[one-shot HSE06 on r2SCAN+rVV10 orbitals and geometries] unsupported 4-cation-layer (111) slab cleaved from ferroelectric o-Hf0.5Zr0.5O2 (Pca21), spontaneous polarization along c, Hf/Zr/Hf/Zr plane sequence, bare slab (remark: not checked against measurements; the k-mesh can miss a band edge): ionisation energy of the positively polarised face = 6.46 eV, ionisation energy at the polarisation's negative face = 7.96 eV, electron affinity (positive polarization face) = 2.04 eV, depth of the conduction band minimum below the vacuum level of the negative polar face = 3.54 eV, calculated bandgap (counting any surface states) = 4.4 eV
[r2SCAN+rVV10] isolated slab with 7 metal-atom layers built from bulk P21/c ZrO2 in the (001) orientation, without adsorbed species (remark: not checked against measurements; the k-mesh can miss a band edge): average ionization potential of the two surfaces = 7.31 eV, electron affinity averaged over both surfaces = 3.36 eV, calculated bandgap (counting any surface states) = 4.0 eV